Formula  Space group  Case  Theory  Remark  Result  experiment
Mg2OS  Pmmn  -0.8% biaxial strain in the (001) plane  HSE  -  computed energy gap 4.35 eV  -
Ta5W3  Cmmm  -  EAM (force field)  without LO-TO splitting  top zone-centre optical mode 193 1/cm  -
In2Ga2P3Sb  Cmm2  -  DFT-LDA  doubtful: the gap is so narrow that the bands may be crossed or inverted  computed energy gap 0.08 eV  -
beta-YPS  -  -  r²SCAN  -  one-third of the trace of the high-frequency dielectric tensor 3.058; isotropically averaged refractive index n(λ → ∞) 1.749  Y2Si2O7 (phase not stated): refractive index 1.744 (at 589 nm, greatest principal value)
GaAlBP3  Imm2  -  AFQMC  -  E_coh 4.231 eV per atom  -
Ir2In2B  Immm  -  GGA-PBEsol  -  density of states within about 0.2 eV of the Fermi energy 0.322 states/eV per atom; modulus of rigidity (Hill average) 70.73 GPa; Hill-averaged Young's modulus 186.2 GPa; Voigt-Reuss-Hill Poisson ratio ν_VRH 0.316; polycrystalline longitudinal elastic wave velocity vl 4.458 km s⁻¹; polycrystalline transverse sound velocity 2.312 km s⁻¹  -
Sr2HfO4  Pbam  +1.5% biaxial strain in the (001) plane  HSE  -  volume 15.2 Å³/atom  -
magnesium zinc mercury oxide (Mg2Zn3HgO6)  C2  -  DFT-LDA  -  formation energy per atom -1.72 eV per atom  -
In2GaPSb2  P-4m2  -  HSE  -  computed minimum direct energy gap 0.365 eV  -
intermetallic VNbMo6  Amm2  -  HSE  -  computed energy gap 0.00 eV  -
Pb2Sn2HgTe5  Cm  -  r²SCAN  -  formation energy per atom -0.33 eV per atom  -
Zr2SSeTe2  P3m1  -3% biaxial strain in the (0001) plane  r2SCAN+rVV10  -  density of states within about 0.2 eV of the Fermi energy 0.225 states/eV per atom; energy relative to the unstrained structure 18.01 meV/atom; mean biaxial stress (tension positive) -3.499 GPa  -
MgGa2Se3Te  P1  +1.5% uniaxial strain along [010]  DFT-LDA  -  computed energy gap 1.61 eV  -
Li3TaSSe3  R3m  -  DFT-LDA  -  computed energy gap 2.63 eV  -
SnHfSSe3  P3m1  -  BEEF-vdW  -  formation energy per atom -0.85 eV per atom  -
barium strontium tin sulfide (BaSrSn2S6)  Amm2  -  GGA-PBEsol  -  modulus of rigidity (Hill average) 23.66 GPa; Hill-averaged Young's modulus 62.52 GPa; Voigt-Reuss-Hill Poisson ratio ν_VRH 0.321; polycrystalline longitudinal elastic wave velocity vl 4.376 km s⁻¹; polycrystalline transverse sound velocity 2.246 km s⁻¹; θD from the mean sound velocity 262.7 K  -
Cd2Zn2S3Te  R3m  -1% biaxial strain in the (0001) plane  MACE-MPA-0 (machine-learned potential)  without LO-TO splitting  top zone-centre optical mode 301 1/cm  -
PtTe2 (platinum ditelluride)  P-3m1  +0.5% uniaxial strain along [11-20]  r²SCAN  without LO-TO splitting  top zone-centre optical mode 168 1/cm  -
FeCuN  P4/nmm  at 12 GPa  HSE  -  density of states within about 0.2 eV of the Fermi energy 0.256 states/eV per atom; spin polarization around the Fermi energy -17.43 %; largest on-site spin moment 3.700 μ_B  -
intermetallic Ta2W  P4/nmm  -  EAM (force field)  -  lowest zone-center optical phonon frequency (negative if imaginary) 77.85 1/cm  -
intermetallic TaRu3RhAl3  Amm2  -  GGA-PBEsol  -  lowest zone-center optical phonon frequency (negative if imaginary) 131.7 1/cm; λep 0.164; mean free path le of conduction electrons at 300 K 16.69 nm  -
barium lanthanum oxide (BaLa2O4)  Fd-3m  -  r²SCAN  -  volume 20.6 Å³/atom  -
PdNO2F6  Cmmm  at 1.5 GPa  rVV10  -  net magnetization 0.10 μB per atom  -
Ga6P2As3Sb  P-4m2  +2% biaxial strain in the (001) plane  GGA-PBEsol  -  energy relative to the unstrained structure 6.251 meV/atom; mean biaxial stress (tension positive) 2.154 GPa  -